DFT results

monoclinic Sc2Zn3Ga2 [C2/m] by r2SCAN → Ga 4p orbital occupancy per atom 3.1, E_F-referenced center of mass of the occupied Ga 4p partial DOS -2.91 eV
tetragonal UMnAsN [P4/nmm] by r2SCAN → U 6d orbital occupancy per atom 1.9, E_F-referenced center of mass of the occupied U 6d partial DOS -4.20 eV, U 5f orbital occupancy per atom 2.8, E_F-referenced center of mass of the occupied U 5f partial DOS -1.17 eV, Mn 3d orbital occupancy per atom 5.6, E_F-referenced center of mass of the occupied Mn 3d partial DOS -3.45 eV